Computed values

With HSEsol, we obtain for TlAg4Zn8Al3Te16 in No. 115 an enthalpy of formation of -0.5 eV per atom. Calculations on Lu2Mg3Pb3 in P63/mcm with DFT-r2SCAN yield an enthalpy of formation of -0.3 eV per atom. Calculations on Ac3Si6N11 in No. 59 with DFT-r2SCAN yield an enthalpy of formation of -1.5 eV per atom. Calculations on LuAlTe3 in Cmc21 with HSE06+D3 yield an enthalpy of formation of -1.0 eV per atom. With DFT-r2SCAN, we obtain for RbSbO2 in C2/c an enthalpy of formation of -1.6 eV per atom. Calculations on Ba6V12O35(O2) in No. 1 with DFT-r2SCAN yield an enthalpy of formation of -2.8 eV per atom. Calculations on AuHf2(PO4)3 in No. 167 with DFT-r2SCAN yield an enthalpy of formation of -2.7 eV per atom. With r2SCAN+rVV10, we obtain for NaGa5S8 in No. 36 an enthalpy of formation of -0.9 eV per atom. Calculations on SnTaS3 in P1 with r2SCAN+rVV10 yield an enthalpy of formation of -0.9 eV per atom. With DFT-r2SCAN, we obtain for Nb2Ni3Si in No. 11 an enthalpy of formation of -0.4 eV per atom. With DFT-r2SCAN, we obtain for WN in P63/mmc an enthalpy of formation of -0.2 eV per atom. As measured, WN (phase not stated) has a formation enthalpy of -24 kJ/mol. Calculations on Y2Co3NiSi4 in No. 115 with DFT-r2SCAN yield an enthalpy of formation of -0.8 eV per atom. Calculations on ScCo2Si2 in No. 129 with DFT-r2SCAN yield an enthalpy of formation of -0.6 eV per atom. With DFT-r2SCAN, we obtain for V14N15 in No. 166 an enthalpy of formation of -1.2 eV per atom. Calculations on Pt8Ag14F in P2/m with DFT-PBEsol yield an enthalpy of formation of -0.1 eV per atom. With r2SCAN+rVV10, we obtain for AcI3 in No. 11 an enthalpy of formation of -1.8 eV per atom. With DFT-r2SCAN, we obtain for SrNb4O8 in No. 194 (no spin) an enthalpy of formation of -2.8 eV per atom. Calculations on Zr7RhInAl in No. 99 with DFT-r2SCAN yield an enthalpy of formation of -0.3 eV per atom. Calculations on OsC2O2I2 in No. 2 with r2SCAN+rVV10 yield an enthalpy of formation of -0.6 eV per atom. Calculations on Cu4TeSe in P3m1 with DFT-r2SCAN yield an enthalpy of formation of -0.1 eV per atom. Calculations on RaSi5PN9 in Pmn21 with DFT-r2SCAN yield an enthalpy of formation of -1.2 eV per atom. With r2SCAN+rVV10, we obtain for PdPtSe2 in No. 84 an enthalpy of formation of -0.4 eV per atom. Calculations on Y8Bi7Te9 in No. 35 with r2SCAN+rVV10 yield an enthalpy of formation of -1.2 eV per atom. Calculations on RbIr4GaAl2Ge in No. 129 with r2SCAN+rVV10 yield an enthalpy of formation of -0.6 eV per atom.